Calculated properties

| compound | symmetry | system | functional | remark | result |
|---|---|---|---|---|---|
| chromium(III) oxide chloride | Pmmn | 2D form, 1-layer slab | rVV10 | - | ionization potential 5.90 eV |
| hafnium titanium silicide (HfTiSi₂) | Pmn2₁ | As at the Si position (As_Si) (next to 3 Hf, 2 Si and 4 Ti), 1 out of 16 | PET-MAD-S 1.6 (machine-learned potential) | - | substitution energy 0.33 eV |
| Au-Cu-Sn compound AuCuSn₂ | P3̄m1 | (112̄0)-oriented surface, 8.6 Å slab | PBEsol | doubtful: it includes the strain energy of another functional's geometry | surface energy 0.88 J/m² |
| Cd8TeSe7 | P3m1 | - | PBEsol | - | energy of formation -0.53 eV per atom |
| Sr3CaZn2W2O12 | P1 | - | LDA | doubtful | mean electron mass 1.98 electron masses |
| Cd3ZnS2Se2 | Cm | (010) surface, 8.3 Å film | PBEsol | - | electron affinity 4.16 eV |
| indium gallium arsenide (In₂Ga₃As₅) | C2 | (100)-oriented surface, 18.5 Å slab | AM05 | - | ionization potential 4.60 eV |
| Ti-Mo-W-Fe compound Ti₂MoWFe₈ | P3m1 | - | r2SCAN | - | net moment 1.25 μB per atom |